Calculated properties

| Formula | Space group | Case | Theory | Remark | Result |
|---|---|---|---|---|---|
| monoclinic HfO2 | P21/c | In on Hf's site next to interstitial H, in its lowest form at each charge | DD-r2SCAN | the pair may not be bound; not checked against measurements | (0/-2) thermodynamic transition level above the valence band edge 4.84 eV; rate of change with pressure of E$_{T}$ − E$_{V}$ for the (0/-2) level 19 meV/GPa; d[E$_{C}$ − ε(0/-2)]/dP -11 meV/GPa |
| Si | - | Ga-Sn pair (Ga$_\text{Si}$–Sn$_\text{Si}$), lowest-energy configuration for each charge state | HSE06 hybrid DFT | one charge would lose its carrier to a band | (+1/0) thermodynamic transition level above the valence band edge -0.10 eV; rate of change with pressure of E$_{T}$ − E$_{V}$ for the (+1/0) level -3 meV/GPa; d[E$_{C}$ − ε(+1/0)]/dP -15 meV/GPa |
| rutile GeO$_{2}$ | P4$_{2}$/mnm | Pd at the Ge position, lowest-energy configuration for each charge state | DD-r2SCAN | not checked against measurements | (0/-1) thermodynamic transition level above the valence band edge 3.52 eV; rate of change with pressure of E$_{T}$ − E$_{V}$ for the (0/-1) level 27 meV/GPa; d[E$_{C}$ − ε(0/-1)]/dP 25 meV/GPa |
| extra Ag atom in fluorosilicate glass (SiOF) with 7% F | - | averaged over the lowest-energy site in each cell | r2SCAN+rVV10 on r2SCAN geometries | not checked against measurements; the glass is a bond-switching model | (+1/0) thermodynamic transition level above the valence band edge 4.18 eV; (0/-1) thermodynamic transition level above the valence band edge 5.27 eV |
| MgZnSe2 | P-4m2 | interstitial Cu, an ordered alloy | r2SCAN+rVV10 with HSE06 band edges + a hydrogenic model with r2SCAN's band mass | a lower state may be missing; less sure for a partly filled d or f shell; the host's gap may be too narrow | (+1/0) thermodynamic transition level above the valence band edge 2.90 eV; (+1/0) thermodynamic transition level below the conduction band edge 0.04 eV |
| Si$_{2}$CN$_{4}$ | Aea2 | Re at the Si position | DD-RSH-CAM | spin-orbit coupling matters here, and is left out; less sure for a partly filled d or f shell | (+2/+1) thermodynamic transition level above the valence band edge 1.32 eV; (+2/+1) thermodynamic transition level below the conduction band edge 6.14 eV; (+1/0) thermodynamic transition level above the valence band edge 3.14 eV; (+1/0) thermodynamic transition level below the conduction band edge 4.32 eV; (0/-1) thermodynamic transition level above the valence band edge 4.74 eV; (0/-1) thermodynamic transition level below the conduction band edge 2.72 eV |
| ordered In$_{0.25}$Al$_{0.75}$As | P$\bar{4}$3m | Ir at the Al position, alloy with ordered site occupancies | r2SCAN with HSE06 band edges | spin-orbit coupling matters here, and is left out; less sure for a partly filled d or f shell | (+1/0) thermodynamic transition level above the valence band edge 0.77 eV; (+1/0) thermodynamic transition level below the conduction band edge 1.38 eV; (0/-1) thermodynamic transition level above the valence band edge 1.49 eV; (0/-1) thermodynamic transition level below the conduction band edge 0.67 eV; (-1/-2) thermodynamic transition level above the valence band edge 1.81 eV; (-1/-2) thermodynamic transition level below the conduction band edge 0.34 eV |
| Ti substituting for Mo in an isolated 2H-MoS$_{2}$ monolayer biaxially compressed by 2% | - | - | rev-vdW-DF2 | such values missed their lab check | (-1/-2) thermodynamic transition level above the valence band edge 1.55 eV; (-1/-2) thermodynamic transition level below the conduction band edge 0.26 eV; absolute (-1/-2) transition level (vacuum level = 0) -4.51 eV |